DFT results

* KGdRu2O6 [P4/mmm]: GGA-PBEsol formation energy per atom -1.8 eV/atom
* Sb6S2Te7 [C2/m]: MACE-MPA-0+D3(BJ) (machine-learned potential) formation energy per atom -0.2 eV/atom
* CsCrSb2S7 [C2]: r²SCAN formation energy per atom -0.6 eV/atom
* Pb4SSeTe2 [Imma], 46% unlike-species pairs, Imma ordering: r²SCAN formation energy per atom -0.6 eV/atom
* B1 SiC: optB88-vdW (remark: doubtful: it includes the strain energy of another functional's geometry) formation energy per atom 0.5 eV/atom; vs expt.: SiC (cubic, beta, F-43m): formation enthalpy = -65.3 kJ/mol (298.15 K)
* Pd-Cd compound Pd2Cd [P6_3/mmc]: r²SCAN formation energy per atom -0.3 eV/atom
* ZnPb4S3Se2 [I4/mmm]: GGA-PBEsol formation energy per atom -0.5 eV/atom
* Al4GaN5 [I-4]: r²SCAN formation energy per atom -1.5 eV/atom
* lead calcium tin oxide PbCaSn2O6 [P4/mmm]: PBEsol+D3 formation energy per atom -1.9 eV/atom
* C6H6IN [P21/m]: rVV10 formation energy per atom -0.1 eV/atom
* NpPd2Si2 [I4/mmm]: r²SCAN (remark: not the ground state) formation energy per atom -0.8 eV/atom
* Ni2IrPtCu2Al2 [P-4m2]: PET-OMat-S (machine-learned potential) formation energy per atom -0.4 eV/atom
* La-Sn-Pb compound La6SnPb2 [Amm2]: GGA-PBEsol formation energy per atom -0.5 eV/atom
* Ir-Rh-Co-Cu compound IrRhCoCu [P3m1]: revTPSS (remark: doubtful: it includes the strain energy of another functional's geometry) formation energy per atom 0.1 eV/atom
* silver indium telluride AgInTe2 [Amm2]: GGA-PBEsol formation energy per atom -0.2 eV/atom; vs expt.: AgInTe2 (I-42d): formation enthalpy = -123 kJ/mol, or -0.3187 eV/atom
* CsMoSO6 [P312]: GGA-PBEsol (remark: doubtful) formation energy per atom -1.6 eV/atom
* Sr-Pd-Sn compound Sr4Pd3Sn [Pmm2]: r²SCAN formation energy per atom -0.6 eV/atom
* BaSrPd2Rh4In8 [P2/m]: vdW-DF (remark: doubtful: it includes the strain energy of another functional's geometry) formation energy per atom -0.3 eV/atom
* CaPdSi2Ge [I4mm]: GGA-PBEsol formation energy per atom -0.6 eV/atom
* ZrMo3Se6Te2 [P3m1]: r2SCAN+rVV10 formation energy per atom -0.6 eV/atom
* iron gallium carbide Fe8GaC4 [I4/m]: MACE-MPA-0 (machine-learned potential) formation energy per atom 0.1 eV/atom
* SrBi2TiO6 [R3]: HSE06 formation energy per atom -2.1 eV/atom
* Sr-Ca-Ag-Mg compound SrCaAgMg [Cm]: GGA-PBEsol formation energy per atom -0.1 eV/atom
* hafnium gold cadmium carbide Hf4AuCdC2 [P-6m2]: r²SCAN formation energy per atom -0.8 eV/atom
* titanium carbide Ti6C [P-31m]: PET-OMAD-S (machine-learned potential) formation energy per atom -0.2 eV/atom
* Li2Ba2PBi [P-6m2]: r²SCAN formation energy per atom -1.0 eV/atom
* SrCuSF [P4/nmm]: LDA (remark: doubtful: it includes the strain energy of another functional's geometry) formation energy per atom -2.3 eV/atom
* Ru-Cu-Al compound Ru4CuAl3 [R-3m]: GGA-PBEsol formation energy per atom -0.3 eV/atom
* ZrTiSSe3 [Pm]: r2SCAN+rVV10 formation energy per atom -1.5 eV/atom
* C10Br8 [P2_1/c]: rVV10 formation energy per atom 0.1 eV/atom
* W-Co-Ni compound WCo2Ni [P4/mmm]: HSE06 (remark: doubtful: it includes the strain energy of another functional's geometry) formation energy per atom 0.5 eV/atom
* WNb3C2N2 [P3m1]: r²SCAN formation energy per atom -0.7 eV/atom